Q: What does DFT-HSE06 give for Al_Si in sinoite (disilicon dinitride oxide) (charge +1, spin 1, about C1 symmetry, nucleus: O with 2 Si at 1.61 to 1.64 Å, 2.71 Å from the atom with the most spin)?
A: The isotropic part of the ¹⁷O hyperfine tensor is -1.83 MHz, the ¹⁷O dipolar hyperfine coupling T (A∥ = a_iso + 2T) is -2.95 MHz, the ¹⁷O quadrupolar coupling constant CQ is -5.36 MHz, the η is 0.21, the integrated spin magnetization in the atom's Voronoi volume is 0.030 electrons and the s-orbital spin population in the atom's PAW sphere is 0.001 electrons.

Task: estimate the CCSD(T)//ωB97X-D3(BJ) result for the gas-phase dissociative electron attachment e⁻ + GeCl(NMe2) → Ge(NMe2)⁻ + Cl (remark: not checked against measurements; a ground state's spin is unsure).
Answer: reaction threshold energy from thermochemistry at 0 K 3.84 eV